Computed values

Formula, Theory, Remark, Thermodynamic threshold (T = 0 K) [eV]
reaction GeH(NH2)(g) + e⁻ → GeH⁺(g) + NH2(g) + 2e⁻, ωB97M-V//ωB97X-D3(BJ), not checked against measurements, 11.42
gas-phase DI channel e⁻ + CHCl → 2e⁻ + CH⁺ + Cl, PBE0-D3(BJ)//ωB97X-D3(BJ), a ground state's spin is unsure, 15.11